crystal & space group & functional & remark & mixing enthalpy with respect to Fm$\bar{3}$m ZrC and Fm$\bar{3}$m ZrO [meV atom⁻¹] \\
\hline
Zr4CO3 & Pm-3m & RPA@r2SCAN & doubtful: the cell and its end members may not have kept one structure & -93.32 \\